DFT results

r2SCAN ΔSCF on r2SCAN+rVV10 geometries predicts that a surface Hf atom (bonded to 4 F and 4 O; 2.2 Å below the adsorbate-free surface's top heavy atom) beside intact adsorbed ClF3 on fluorinated m-HfO$_{2}$($\bar{1}$11) at a coverage of 18.3 F atoms nm⁻² (coverage 0.76 per nm²) (remark: its lab check passed, but had no case like this; the surface is metastable, as it has a lower form; partly dissociated, with a bond stretched by over 18%; a bond of the surface opens; less sure for a transition metal in a compound) has a core-level Hf 4f7/2 binding-energy shift (relative to the substrate's own line) of 0.97 eV, an initial-state part of the Hf 4f7/2 shift (relative to the substrate's own line) of 0.60 eV and a final-state (screening) part of the Hf 4f7/2 shift (relative to the substrate's own line) of 0.37 eV.